Compound; System; Functional; Remark; Total-energy difference E_tot − E_tot(polar) [meV per 10-atom cell]
CuAlP2Se6 monolayer, CuInP2S6 structure type; in a form with no polar shift, on the polar form's lattice; HSE06 on r²SCAN+rVV10 geometries; "not checked against measurements; rough at this method's coarser settings"; 47.78
CuLaP2S6 monolayer, CuInP2S6 structure type; in a form that is antipolar, with alternate rows of cells reversed, on the polar form's lattice; r²SCAN; not checked against measurements; -132.60
CuInP2Se6 monolayer, CuInP2S6 structure type; at -2% biaxial strain, in a form with the mobile ion in the middle plane, moved towards the other metal, on the polar form's lattice; r²SCAN; not checked against measurements; 86.76